First-principles data

Task: estimate the HSE06 hybrid DFT result for LaLuFe2O6 (R32) (remark: doubtful: it includes the strain energy of another functional's geometry).
Answer: alloy formation enthalpy from the R-3c parent compounds LaFeO3 and LuFeO3 13.02 meV/atom